Computed values

LaScNiS$_{3}$ (P2$_{1}$/m), point defect S$_{i}^{×}$, supercell size: 24 atoms, reference: pure elements by PET-OMat-S (machine-learned potential) -> E$_{f}$ 0.5 eV
Hf3ZrRu4Co16 (P-43m) by PET-OMat-S (machine-learned potential) -> G$_{H}$ 72.07 GPa, polycrystalline Young's modulus (Hill) 192.3 GPa, max. Γ phonon freq. (computed cell) 348.5 cm⁻¹, alloy formation enthalpy from the F-43m parent compounds ZrRuCo$_{4}$ and HfRuCo$_{4}$ -0.148 meV atom⁻¹, Poisson's ratio (Voigt–Reuss–Hill average) 0.334, polycrystalline longitudinal elastic wave velocity v$_{l}$ 5.223 km/s
Al4PAs3 (Pm), neutral P vacancy, 32-atom cell by HSE06 hybrid DFT -> calculated maximum gap around the Fermi energy 0.816 eV, calculated gap between the highest occupied and lowest unoccupied levels 0.440 eV, M$_{tot}$ per cell 1 Bohr magnetons, largest on-site spin moment 0.088 Bohr magnetons
ordered ZnSiP$_{1.5}$As$_{0.5}$ (C2), point defect S$_{As}$, 1/4 substitution by DFT (PBEsol) -> ΔE$_{sub}$ 0.2 eV
Hf$_{4}$Nb$_{2}$Al$_{3}$C$_{3}$ (C2/c), point defect V$_{C}^{×}$ (site 2 of 2), 24-atom supercell by optB88-vdW -> density of states within about 0.4 eV of the Fermi energy 0.512 states/eV per atom
V3SiC (Pnma) by DFT (PBEsol) -> compression modulus 228 GPa
H$_{2}$MnP$_{2}$O$_{7}$ (C2/c), point defect Ge$_{P}$, 1/8 substitution by DFT (PBEsol) -> ΔE$_{sub}$ 2.2 eV
SrSiH6 (R-3m) by SCAN -> calculated bandgap energy 2.4 eV
Ta$_{4}$SbS$_{7}$ (P-6m2), dopant pair: middle by HSE03+SOC (remark: doubtful: it includes the strain energy of another functional's geometry) -> energy change ΔE on forming the pair from isolated defects 0.069 eV
ordered In$_{0.5}$Ga$_{0.5}$Se$_{0.875}$Te$_{0.125}$ (Pm), point defect Zn$_{In}$ (site 1 of 4), 1/8 substitution by rVV10 -> ΔE$_{sub}$ 0.3 eV
Ti$_{7}$Mn$_{2}$ (C2/m) by r2SCAN meta-GGA -> density of states within about 0.2 eV of the Fermi energy 0.906 states/eV per atom
Na$_{3}$Li$_{3}$Zn$_{2}$NiO$_{6}$ (P31m) by DFT (PBEsol) -> density of states within about 0.4 eV of the Fermi energy 0.256 states/eV per atom, degree of spin polarisation around E$_{F}$ -99.64 %, largest on-site spin moment 1.442 Bohr magnetons, alloy formation enthalpy from the P3m1 parent compounds NaLiZnO$_{2}$ and NaLiNiO$_{2}$ 31.20 meV atom⁻¹
PtZn$_{2}$Al (P6$_{3}$/mmc), point defect Si$_{Al}$, 1/8 substitution by HSE06 hybrid DFT -> density of states within about 0.4 eV of the Fermi energy 0.168 states/eV per atom
Si6C5Ge (P-4m2), neutral C vacancy (site 2 of 3), 48-atom cell, from the pure elements by DFT (PBEsol) (remark: doubtful: a label or description may not fit the structure that was computed) -> E$_{f}$ 0.2 eV
Pb$_{3}$SrO$_{4}$ (Cmmm) by MACE-MPA-0 (machine-learned potential) -> G$_{H}$ 37.31 GPa, polycrystalline Young's modulus (Hill) 98.20 GPa, max. Γ phonon freq. (computed cell) 373.2 cm⁻¹, Poisson's ratio (Voigt–Reuss–Hill average) 0.316, polycrystalline longitudinal elastic wave velocity v$_{l}$ 3.971 km/s, isotropic aggregate V$_{S}$ 2.060 km/s
fcc Ir by rev-vdW-DF2 -> density of states within about 0.4 eV of the Fermi energy 0.968 states/eV per atom
AuCuSi (F-43m), (110) slab, 8.1 Å thick layer by DFT-LDA (remark: doubtful) -> workfunction 4.9 eV
Sr2ScGaO5 (Cm) by r2SCAN meta-GGA -> calculated maximum gap around the Fermi energy 3.364 eV, calculated gap between the highest occupied and lowest unoccupied levels 3.364 eV
Ta$_{2}$Nb (I4/mmm), point defect V$_{Ta}^{×}$, 27-atom simulation cell, Nb-rich chemical potentials by r2SCAN meta-GGA -> E$_{f}$ 3.1 eV
Ba$_{2}$CdSb$_{2}$ (Ibam), point defect Li$_{Cd}$, Li doping level: 10% by r2SCAN meta-GGA -> calculated maximum gap around the Fermi energy 0.600 eV, calculated gap between the highest occupied and lowest unoccupied levels 0.000 eV
ordered In$_{0.2}$Al$_{0.8}$P$_{0.4}$As$_{0.6}$ (I-4m2), point defect Zn$_{In}$, 1/5 substitution by DFT (PBEsol) (remark: doubtful: the moment doesn't fit the electron count, so bands are partly filled on this k-mesh) -> M$_{tot}$ per cell 0.546 Bohr magnetons, largest on-site spin moment 0.032 Bohr magnetons
La$_{2}$PtAs$_{2}$ (P6$_{3}$/mmc) by r2SCAN meta-GGA -> heat of formation -1.6 eV/atom
HfAu$_{4}$Ga (Cmmm) by r2SCAN+SOC (remark: doubtful: it includes the strain energy of another functional's geometry) -> heat of formation -0.4 eV/atom
CuRu$_{2}$PtZn (C2/c) by HSE06 hybrid DFT -> heat of formation 0.1 eV/atom